{"compound": "BaEuInNbO6", "space_group": "F-43m", "method": "r2SCAN meta-GGA", "enthalpy of formation [eV atom⁻¹]": -2.85}
{"compound": "HgTl2Te", "space_group": "R-3m", "method": "r²SCAN+rVV10", "enthalpy of formation [eV atom⁻¹]": -0.23}
{"compound": "AgIn3Sr", "space_group": "Cmcm", "method": "r2SCAN meta-GGA", "enthalpy of formation [eV atom⁻¹]": -0.42}
{"compound": "Ca2Pd6Si", "space_group": "R-3m", "method": "r2SCAN meta-GGA", "enthalpy of formation [eV atom⁻¹]": -0.78}
{"compound": "Al2Zn4Zr3", "space_group": "C2/m", "method": "r2SCAN meta-GGA", "enthalpy of formation [eV atom⁻¹]": -0.46}
{"compound": "Pd8ScTe2", "space_group": "Immm", "method": "r2SCAN meta-GGA", "enthalpy of formation [eV atom⁻¹]": -0.47}
{"compound": "Au4TiZr", "space_group": "P4/mmm", "method": "r2SCAN meta-GGA", "enthalpy of formation [eV atom⁻¹]": -0.55}
{"compound": "GaNi2Ti2", "space_group": "Immm", "method": "r2SCAN meta-GGA", "enthalpy of formation [eV atom⁻¹]": -0.44}
{"compound": "PdRh2Y5", "space_group": "I4/mcm", "method": "r2SCAN meta-GGA", "enthalpy of formation [eV atom⁻¹]": -0.70}
{"compound": "Rh3RuSc4", "space_group": "I4/mmm", "method": "r2SCAN meta-GGA", "enthalpy of formation [eV atom⁻¹]": -0.98}
{"compound": "AgHfPt2", "space_group": "P4/mmm", "method": "r2SCAN meta-GGA", "enthalpy of formation [eV atom⁻¹]": -0.82}
{"compound": "CaGeP2", "space_group": "I-42d", "method": "r2SCAN meta-GGA", "enthalpy of formation [eV atom⁻¹]": -0.64}
{"compound": "O6PtSeSr", "space_group": "P312", "method": "r2SCAN meta-GGA", "enthalpy of formation [eV atom⁻¹]": -1.35}
{"compound": "Li2NpPb3Se6", "space_group": "C2/m", "method": "r²SCAN+rVV10", "enthalpy of formation [eV atom⁻¹]": -1.08}
{"compound": "GeSbZr", "space_group": "P4/nmm", "method": "r2SCAN meta-GGA", "enthalpy of formation [eV atom⁻¹]": -0.65}
{"compound": "AlCu2Mn Heusler alloy", "space_group": "Fm-3m", "method": "r2SCAN meta-GGA", "enthalpy of formation [eV atom⁻¹]": -0.23}
{"compound": "Fe2Na2OSe2", "space_group": "I4/mmm", "method": "r2SCAN meta-GGA", "enthalpy of formation [eV atom⁻¹]": -1.05}
{"compound": "Ca5PbTe6", "space_group": "C2/m", "method": "r²SCAN+rVV10", "enthalpy of formation [eV atom⁻¹]": -1.68}
{"compound": "C8H7N5O2", "space_group": "P-1", "method": "r²SCAN+rVV10", "enthalpy of formation [eV atom⁻¹]": 0.01}
{"compound": "C16H20MnN8O6", "space_group": "P-1", "method": "r²SCAN+rVV10", "enthalpy of formation [eV atom⁻¹]": -0.28}
{"compound": "cubic CsSnCl3", "space_group": "Pm-3m", "method": "r²SCAN+rVV10", "enthalpy of formation [eV atom⁻¹]": -1.70}
{"compound": "NiPtRh2", "space_group": "P4/mmm", "method": "r2SCAN meta-GGA", "enthalpy of formation [eV atom⁻¹]": -0.03}
{"compound": "O10Os2Sr3", "space_group": "C2/m", "method": "r2SCAN meta-GGA", "enthalpy of formation [eV atom⁻¹]": -2.02}
{"compound": "Ge2Ru3Ta", "space_group": "P4/mmm", "method": "r2SCAN meta-GGA", "enthalpy of formation [eV atom⁻¹]": -0.28}